First-principles data

HfO2(-111) (monoclinic phase), bare surface modified by O → S exchange at 0.8 nm⁻², recoil ejection of Hf from the surface, kick along the outward normal to the Hf atom, which has 5 Hf-O and 1 Hf-S bonds to the surface and lies 1.13 Å below the highest atom, 1.31 nm² cell at 0 K; PBEsol on r²SCAN geometries (remark: not checked against measurements); E_removal (neutral Hf to infinite separation, unrelaxed) 23.57 eV